Simulation summary

Within DFT (r2SCAN), interstitial H in NiGaSi (F-43m) (remark: in a cell of 12 atoms) is found to have a ΔV on adding one H atom of 2.8 Å³.

BaAg$_2$SiTe$_4$ (I$\bar{4}$2m) was studied in DFT (r2SCAN), where its theoretical density equals 5.72 g cm⁻³, its signed distance to the hull of all other phases (positive above) equals 8 meV per atom and its cohesive energy E$_c$ equals 3.32 eV atom⁻¹.

Li2MgNb4O8 (P2/m) was studied in DFT (r2SCAN), where its net magnetic moment μ equals 0.00 μB/atom.

Within DFT (r2SCAN), Ti$_4$Co$_7$Si$_4$ (P$\bar{4}$3m) is found to have a theoretical density of 6.57 g cm⁻³, a signed distance to the hull of all other phases (positive above) of 30 meV per atom, a cohesive energy E$_c$ of 5.37 eV atom⁻¹ and a D(E$_F$) of 0.34 per eV per atom.

Within DFT (r2SCAN), the (210) surface of Cu3AsSe2S2 (C2) is found to have a surface energy of 0.31 J/m^2.

Zn3Be4O7 (Cmc21) was studied in DFT (r2SCAN), where its shear modulus equals 90 GPa and its Young's modulus E equals 234 GPa.

Lu$_2$WO$_6$ (P321) was studied in DFT (r2SCAN), where its heat of formation equals -3.25 eV atom⁻¹.

Within DFT (r2SCAN), LiZn$_2$Ta$_2$F$_{15}$ (R$\bar{3}$c) is found to have a shear modulus of 18 GPa and a Young's modulus E of 39 GPa.

Within G0W0 from r2SCAN (with r2SCAN's spin-orbit coupling added), Ba2LuGa3O8 (P4/mmm) is found to have a calculated smallest direct gap from G0W0 with spin-orbit coupling of 3.07 eV and a calculated G0W0+SOC direct–fundamental gap difference of 0.66 eV.

Within an optimally tuned hybrid (PBE-based), MgZnO2 (P4/mmm) is found to have a short-range HFX fraction α$_{SR}$ (tuned) of 30.5 % and a spread Ω of the Wannier function used in the optimal tuning of 0.89 Å².

Within r2SCAN+rVV10, Ba$_4$SbTe$_2$Br (I4/mmm) is found to have a theoretical density of 4.93 g cm⁻³, a signed distance to the hull of all other phases (positive above) of 12 meV per atom and a cohesive energy E$_c$ of 4.23 eV atom⁻¹.

GdPaO$_4$ (Pmmn) was studied in a search for hops corrected in HSE06 (with a learned potential, which alone relaxed some or all structures) (remark: here with no correction for the supercell's size), where its E$_m$ (H_i, 3D, HSE06) equals 0.81 eV.